Simulation summary

HISS predicts that an N DB with two Si back bonds near the Si3N4/Al0.25Ga0.75N interfaces on the polar faces (4.8 Å into the amorphous Si3N4 from interface 2, the N face, (000-1), of Al0.25Ga0.75N against Si3N4, total charge 0, reaction: N-H + H′2 → N-H′ + HH′) (remark: one path at one site in one model; more than one step, with one saddle converged; HSE06 and r2SCAN have different tops; not checked against measurements) has a transition-state energy relative to the isolated neutral passivated site and gas-phase H2 of 1.62 eV.

PBEsol gives the band of the N-C stretch of CH2 bonded to C and N (mixed with the rock of CH3 bonded to C; the higher in wavenumber of 2 such; one mode per cell) at the reacting site after the step Si-H* + Hf(NEt2)4 → Si-Hf(NEt2)3* + HNEt2 on Si(100)-(2×1), with one H on each dimer atom (1.2 nm² cell) (remark: not checked against measurements; the product may have lower forms; rough, from few k-points) an IIR per cell (in-plane, x + y) of 51 km/mol.

B3LYP-D4/C-PCM with no outer waters predicts that aqueous [CeF2(OH)(H2O)5]⁺ (dodecahedral, singlet) has a largest harmonic vibrational wave number ν̃ of 3839 cm-1.

r2SCAN predicts that silver interstitial in amorphous SiOCN with 11% hydrogen (in the -1 charge state, mean over the most stable site of each cell) (remark: this method missed its lab check; the glass is a bond-switching model) has a nearest-neighbor distance of Ag of 1.78 Å.

CCSD(T)//ωB97X-D3(BJ) gives the gas-phase dissociation VH(vinyl)3 → VH(vinyl)2 + C2H3 (remark: not checked against measurements; some of this molecule's thresholds have a large triples correction) a bond dissociation energy at 0 K of 2.38 eV.

HSE06 predicts that interstitial-type O defect near the boundary of non-crystalline Al2O3 on non-crystalline SiO2 (distance to interface 2 = 5.5 Å, in a-Al2O3, CN(O) = 1 at q = +2, CN(Al) = 2 at q = -2) (remark: one site in one model; a metastable level; includes a wider rearrangement of the stack; the defect moves or rebonds away from this site; not converged with the cell's size; its depth differs with its charge; this method missed its lab check) has a (0/-1) charge transition level above the VBM of amorphous Al2O3 of 2.94 eV, an energy from the 0/-1 transition level up to the amorphous Al2O3 CBM of 2.50 eV, a (0/-1) charge transition level above the VBM of amorphous SiO2 of 3.43 eV and an energy from the 0/-1 transition level up to the amorphous SiO2 CBM of 4.05 eV.

r2SCAN+rVV10 gives the 8-cation-layer CeO2(110) slab (fluorite, Fm-3m) in vacuum (NH3 uptake: 2 per 42 Å² per face) (remark: not checked against measurements; sensitive to the arrangement of H; the k-mesh can miss a band edge) an electron affinity (EA) based on the bulk conduction band edge, averaged over the top and bottom surfaces of 2.27 eV.

DD-r2SCAN gives interstitial F in alpha-quartz SiO2 (P3221) (net spin 1 μB at charge 0 and 0 μB at charge -1) (remark: such values missed their lab check) an emission FWHM at 0 K for electron capture in charge state 0 of 0.64 eV and a PL band width W(0 K) for hole capture by the -1 state of 0.59 eV.

HSE06 ΔSCF on r2SCAN+rVV10 geometries gives a Cl atom (bonded to Al of the surface; one of 2 alike) of reacted WOCl4 (split into Cl2OW (on Al and O) and 2 × Cl (on Al)) on bare (0001) surface of α-Al2O3 (adsorbate coverage of 0.73 per nm²) (remark: its lab check passed, but had no case like this; other products may be lower) a Cl 2p3/2 core ionization energy (relative to the vacuum level of the surface with no adsorbate, calibrated using one experimental peak) of 202.95 eV.

HSE06 on r2SCAN geometries predicts that an O atom (bonded to 1 In and 2 Zn; 1.55 Å from the defect) at interstitial H (charge -1; as a hydroxyl; nearest metals Zn at 2.4 Å, Zn at 2.6 Å, Zn at 2.7 Å, Zn at 2.9 Å and Zn at 3.0 Å) in amorphous In-Zn oxide (In:Zn = 1:5) (remark: such values missed their lab check; a learned potential made the glass; it may ionize in a larger cell; metals trap two of the electrons, and in HSE06 such forms are almost never as stable as charge +1) has a nuclear quadrupole coupling constant C_Q of ¹⁷O of 3.13 MHz.

HSE06 predicts that Mo replacing Ga in β-gallium oxide (charge +2, spin 1/2, on the Ga site with 6 O at a mean 2.00 Å, about Cs symmetry, nucleus: Mo with 6 O at 1.90 to 2.09 Å, part of the defect and with the most spin) (remark: transition-metal guests' couplings missed their lab check; the orbital term is left out, and may be large) has a ⁹⁵Mo principal hyperfine coupling constant of smallest magnitude of 33.0 MHz, a ⁹⁵Mo principal hyperfine coupling constant of intermediate magnitude of 48.5 MHz, a ⁹⁵Mo principal hyperfine coupling constant of largest magnitude of 146 MHz and a core contribution to the Fermi contact term of ⁹⁵Mo of 19.2 MHz.

HSE06 predicts that a F interstitial defect in stibnite antimony trisulfide (chemical potentials referenced to the elemental phases) (remark: a lower state may be missing; the guest may have taken a host atom's site; not checked against measurements) has a ΔEf(q = +3) with the Fermi energy at the VBM of -3.67 eV.

ωB97X-D3(BJ) gives gaseous Mg(NHMe)(NEtMe)⁺ (doublet, cation of: (ethylmethylamido)(methylamido)magnesium) a ZPE correction of 4.426 eV.

RPBE on r2SCAN geometries predicts that vacancy-mediated Pd diffusion in cubic zirconium nitride (ZrN) (Fm-3m, #225) (N sublattice, paired with V_N, rich limits at the elemental references or the onset of spontaneous vacancy formation, other compounds not considered) (remark: the same calculation in r2SCAN missed its lab check; diffusion in real samples may be far faster) has a Q with thermal equilibrium vacancies (Zr-rich limit) of 3.09 eV and a Q with thermal equilibrium vacancies (N-rich limit) of 5.06 eV.

r2SCAN predicts that Co located at the Σ5 (001) twist grain boundary of fcc Ir (area per solute atom of 0.74 nm²) (remark: only its sign was checked against measurements) has a free-surface minus interface segregation energy per solute atom (Rice-Wang, negative = embrittling), with the most stable site on either fracture surface of -0.10 eV and a ΔW_sep (solute at its lowest-energy fracture-surface site) of -0.02 J/m^2.

r2SCAN+rVV10 gives InMe3 adsorbed on hydroxylated monoclinic ZrO2(-111), with 2.3 terminal OH, 2.3 bridging OH and 2.3 H2O per nm² (associative (non-dissociative) adsorption at 0.75 nm⁻²) (remark: a bond of the surface opens) a d_min(In_ads-O_surf) of 2.32 Å and a largest change in d(In–C) from the free to the adsorbed molecule of 0.054 Å.

HSE06 on r2SCAN geometries gives an O atom (bonded to 2 In, 1 Ga and 1 Zn; to 1 In, 1 Ga and 1 Zn without the defect; 2.33 Å from the defect) at an O vacancy with one H 2.2 Å away (charge -1; as H on metal; the missing O was bonded to 1 Ga and 2 Zn; the metals nearest to the vacant site are In at 1.6 Å, In at 1.8 Å, Ga at 2.5 Å, Zn at 2.6 Å and Zn at 3.2 Å) in a-In–Ga–Zn–O with cation ratio In:Ga:Zn = 2:1:3 (remark: such values missed their lab check; a learned potential made the glass; the structure isn't a minimum in HSE06; metals trap two of the electrons, and in HSE06 such forms are almost never as stable as charge +1; includes a lasting rearrangement of the glass) a nuclear quadrupole coupling constant C_Q of ¹⁷O of 2.23 MHz.

optB88-vdW//rev-vdW-DF2 predicts that Ru(hfac)2(CO)2 adsorbed on Ru(0001) precovered with 5.0 H per nm² (1.59 nm² cell, hfac: hexafluoroacetylacetonate) (remark: the same calculation in rev-vdW-DF2 missed its lab check on clean surfaces; the search may have missed a lower arrangement of the layer) has a ΔE_ads (negative for stable adsorption) of -3.23 eV and a coverage-induced change in adsorption energy from the clean surface (positive if weaker) of 0.25 eV.

HSE06 on r2SCAN geometries gives an O atom (of a hydroxyl; neighbours Zn at 1.94 Å (which has 5 O), In at 2.05 Å (6 O), In at 2.52 Å (6 O); H at 1.004 Å; 1.0 Å from the defect) at interstitial H (charge -1; as a hydroxyl; nearest metals Ga at 2.3 Å, Zn at 2.5 Å, In at 2.6 Å, Ga at 3.1 Å and In at 3.1 Å) in a-In–Ga–Zn–O with cation ratio In:Ga:Zn = 2:3:1 (remark: such values missed their lab check; a learned potential made the glass; metals trap two of the electrons, and in HSE06 such forms are almost never as stable as charge +1; includes a lasting rearrangement of the glass; the sign means little, as η is near 1) a nuclear quadrupole coupling constant C_Q of ¹⁷O of -4.92 MHz and an asymmetry parameter η of the electric field gradient tensor of 0.93.

HISS gives an interfacial Si dangling bond (O₂Si back-bonds) at the Si(111)/SiO2 interface (1.4 Å into the amorphous SiO2 from interface 1, total charge 0, reaction: Si• + H2O → Si-OH + H) (remark: one path at one site in one model; the bonds that change differ from those named; the released atom ends up bonded, not free; an end point may not be fully relaxed; the path dips below its end; only one step of a longer route, starting from an intermediate; not checked against measurements) an Ea,rev of 0.77 eV.

BEEF-vdW on rev-vdW-DF2 geometries gives an ordered monolayer of the phosphonic acid C7H9O3P (R-PO(OH)2 → RPO3H* + ½ H2, R = benzyl) on Ni(111) (clean surface) (3.85 molecules/nm², 2 per cell) (remark: not checked against measurements) a per-molecule reaction energy ΔEr (from the uncoated surface and gaseous reactant, ΔEr < 0 favorable) of -1.13 eV and a substrate workfunction (WF) before SAM deposition of 5.28 eV.

RPBE//r2SCAN+rVV10 gives the reaction ZrCl4 → ZrCl3* + Cl* (dissociative adsorption) on bare β-Si3N4(0001) (1.50 nm² cell) (remark: r2SCAN+rVV10 missed its lab check on barriers; a higher saddle may lie on the way; other bonds change too) an activation energy from the adsorbed state of 2.05 eV, a transition-state energy relative to the separated reactants of -1.39 eV and an Ea,rev of 2.19 eV.

PBEsol gives a single W adatom on one layer of pseudomorphic Cu on Rh(111) (remark: the same calculation in r2SCAN+rVV10 missed its lab check on metal adatoms; the adatom is metastable, as it's lower once it enters or rearranges the surface; it's partly embedded in the top layer; the added element's arrangement is assumed) an adatom adsorption energy E_ads (gas-phase atom as zero, negative if bound) of -5.955 eV.

PBEsol gives La-doped antipolar orthorhombic Pbca ZrO2 with 6.25% La on the cation sites and 1.56% charge-compensating O vacancies on the O sites (in-plane cell vectors of the polar phase's (001) plane scaled by 0% biaxial strain, own orientation of lowest energy, one special quasi-random Zr30La2O63 cell) (remark: not checked against measurements) a smallest of the three pseudocubic lattice parameters of 5.076 Å, a pseudocubic lattice parameter bpc, with apc ≤ bpc ≤ cpc of 5.103 Å and a long-axis lattice parameter of the pseudocubic cell of 5.284 Å.